Simulation summary

1. the gas-phase ion-pair formation e⁻ + GeCl3 → GeCl2⁺ + Cl⁻ + e⁻: ωB97M-V//ωB97X-D3(BJ) (remark: not checked against measurements) thermochemical threshold at 0 K 8.43 eV
2. the gas-phase dissociative electron attachment e⁻ + FeMe → Fe⁻ + CH3: ωB97M-V//ωB97X-D3(BJ) (remark: not checked against measurements) thermochemical threshold at 0 K 1.79 eV
3. electron-impact fragmentation of ZrClBr2 gas into the cation ZrClBr⁺ and the atomic anion Br⁻: CCSD(T)//ωB97X-D3(BJ) (remark: not checked against measurements) thermochemical threshold at 0 K 8.54 eV
4. the gas-phase ion-pair formation e⁻ + CF3SF5 → SF4CF3⁺ (as loosely held pieces) + F⁻ + e⁻, parent molecule: trifluoromethylsulfur pentafluoride: ωB97M-V//ωB97X-D3(BJ) (remark: not checked against measurements) thermochemical threshold at 0 K 7.56 eV
5. ionizing electron–TaCl2(OH) collision in the gas phase that yields the TaCl2 cation, a neutral OH fragment and 2 free electrons: ωB97M-V//ωB97X-D3(BJ) (remark: not checked against measurements; a ground state's spin is unsure; spin-contaminated) thermochemical threshold at 0 K 13.28 eV
6. electron-impact fragmentation of RuF3(OH) gas into the cation RuF2(OH)⁺ and the atomic anion F⁻: B2GP-PLYP-D3(BJ)//ωB97X-D3(BJ) (remark: not checked against measurements; a ground state's spin is unsure) thermochemical threshold at 0 K 9.75 eV
7. the gas-phase dissociative ionization e⁻ + GeH2(py) → GeH2⁺ (as loosely held pieces) + pyridine + 2 e⁻, py: pyridine: ωB97M-V//ωB97X-D3(BJ) (remark: not checked against measurements) thermochemical threshold at 0 K 9.75 eV
8. the gas-phase dissociative electron attachment e⁻ + tBuF → CH3CF(CH2)CH3 + H⁻, parent molecule: tert-butyl fluoride: r2SCAN-D4//ωB97X-D3(BJ) (remark: not checked against measurements) thermochemical threshold at 0 K 3.48 eV
9. the gas-phase dissociative electron attachment e⁻ + SiHMeCl2 → SiMeCl2⁻ + H: PBE0-D3(BJ)//ωB97X-D3(BJ) (remark: not checked against measurements) thermochemical threshold at 0 K 1.66 eV
10. gas-phase dissociative ionization e⁻ + SnEtCl2 → SnEtCl⁺ + Cl + 2 e⁻: ωB97M-V//ωB97X-D3(BJ) (remark: not checked against measurements) thermochemical threshold at 0 K 10.75 eV
11. RuOF2⁺ formation from gas-phase RuOF3 (e⁻ + RuOF3 → RuOF2⁺ + F + 2e⁻): CCSD(T)//ωB97X-D3(BJ) (remark: not checked against measurements; some of this molecule's thresholds have a large triples correction; a ground state's spin is unsure) thermochemical threshold at 0 K 13.67 eV
12. gas-phase dissociative ionization e⁻ + Si2H5(NiPr2) → SiH3SiHN(CH(CH3)2)2⁺ + H + 2 e⁻, parent molecule: (diisopropylamino)disilane: ωB97M-V//ωB97X-D3(BJ) (remark: not checked against measurements) thermochemical threshold at 0 K 9.37 eV
13. gas-phase dissociative electron attachment e⁻ + Si(OH)(OEt)3 → Si(OEt)3⁻ + OH: ωB97M-V//ωB97X-D3(BJ) (remark: not checked against measurements) thermochemical threshold at 0 K 4.35 eV
14. electron-impact fragmentation of CHFI2 gas into the cation CFI2⁺ and the atomic anion H⁻: ωB97M-V//ωB97X-D3(BJ) (remark: not checked against measurements) thermochemical threshold at 0 K 10.92 eV
15. electron-impact fragmentation of SiF2BrI gas into the cation SiF2I⁺ and the atomic anion Br⁻: r2SCAN-D4//ωB97X-D3(BJ) (remark: not checked against measurements) thermochemical threshold at 0 K 8.86 eV
16. gas-phase dissociative ionization e⁻ + GeMe2Et → GeMeEt⁺ + CH3 + 2 e⁻: r2SCAN-D4//ωB97X-D3(BJ) (remark: not checked against measurements) thermochemical threshold at 0 K 9.62 eV
17. the gas-phase dissociative electron attachment e⁻ + SF3Cl → SF3⁻ + Cl: B2GP-PLYP-D3(BJ)//ωB97X-D3(BJ) (remark: not checked against measurements) thermochemical threshold at 0 K -0.69 eV
18. the gas-phase dissociative ionization e⁻ + PH2(CF3) → PH2 + CF3⁺ + 2 e⁻: PBE0-D3(BJ)//ωB97X-D3(BJ) (remark: not checked against measurements) thermochemical threshold at 0 K 12.01 eV
19. gas-phase ion-pair formation e⁻ + TiCp(OH) → Ti(OH)⁺ + Cp⁻ + e⁻: B2GP-PLYP-D3(BJ)//ωB97X-D3(BJ) (remark: not checked against measurements) thermochemical threshold at 0 K 9.26 eV
20. the gas-phase dissociative ionization e⁻ + SiH2(OH) → SiH(OH) + H⁺ + 2 e⁻: ωB97M-V//ωB97X-D3(BJ) (remark: not checked against measurements) thermochemical threshold at 0 K 15.68 eV
21. the gas-phase dissociative ionization e⁻ + MnMe(CO) → MnMe⁺ + CO + 2 e⁻: PBE0-D3(BJ)//ωB97X-D3(BJ) (remark: not checked against measurements; a structure keeps a stray imaginary mode) thermochemical threshold at 0 K 7.48 eV
22. gas-phase ion-pair formation e⁻ + AlMe2(AsH3) → AlMe2⁻ + AsH3⁺ + e⁻: r2SCAN-D4//ωB97X-D3(BJ) (remark: not checked against measurements) thermochemical threshold at 0 K 9.37 eV
23. gas-phase dissociative ionization e⁻ + SeH(SMe) → SeH + SMe⁺ + 2 e⁻: r2SCAN-D4//ωB97X-D3(BJ) (remark: not checked against measurements) thermochemical threshold at 0 K 11.39 eV
24. ionizing electron–Si3H8 collision in the gas phase that yields the Si2H5 cation, a neutral SiH3 fragment and 2 free electrons: CCSD(T)//ωB97X-D3(BJ) (remark: not checked against measurements) thermochemical threshold at 0 K 10.82 eV